We ran ωB97M-V//ωB97X-D3(BJ) on gaseous GaF(OH) (name: fluoro(hydroxo)gallium) and found that its Ga 4s share of the extra electron's orbital in the relaxed anion is 50 %, its Ga 4p share of the extra electron's orbital in the relaxed anion is 17 %, its O 2p share of the extra electron's orbital in the relaxed anion is 15 %, its F 2p share of the extra electron's orbital in the relaxed anion is 8 %, its share of the extra electron's orbital in the relaxed anion that lies outside the free atoms' occupied shells is 6 % and its root-mean-square radius of the extra electron's orbital in the relaxed anion is 1.8 Å.

When gaseous GaCl2(OSiH3) (name: dichloro(siloxo)gallium) is calculated with ωB97M-V//ωB97X-D3(BJ), the Ga 4s share of the extra electron's orbital in the relaxed anion is 36 %, the Cl 3p share of the extra electron's orbital in the relaxed anion is 24 %, the Ga 4p share of the extra electron's orbital in the relaxed anion is 24 %, the O 2p share of the extra electron's orbital in the relaxed anion is 6 %, the share of the extra electron's orbital in the relaxed anion that lies outside the free atoms' occupied shells is 7 % and the root-mean-square radius of the extra electron's orbital in the relaxed anion is 2.0 Å.

We ran ωB97M-V//ωB97X-D3(BJ) on gaseous Ga(NEtMe)2 (name: bis(ethylmethylamido)gallium) and found that its Ga 4s share of the extra electron's orbital in the relaxed anion is 32 %, its N 2p share of the extra electron's orbital in the relaxed anion is 27 %, its Ga 4p share of the extra electron's orbital in the relaxed anion is 25 %, its H 1s share of the extra electron's orbital in the relaxed anion is 6 % and its root-mean-square radius of the extra electron's orbital in the relaxed anion is 2.2 Å.

We ran ωB97M-V//ωB97X-D3(BJ) on gaseous GaMe(OAc) (name: (acetato)(methyl)gallium) and found that its Ga 4s share of the extra electron's orbital in the relaxed anion is 33 %, its Ga 4p share of the extra electron's orbital in the relaxed anion is 30 %, its C 2p share of the extra electron's orbital in the relaxed anion is 22 %, its share of the extra electron's orbital in the relaxed anion that lies outside the free atoms' occupied shells is 5 % and its root-mean-square radius of the extra electron's orbital in the relaxed anion is 2.0 Å.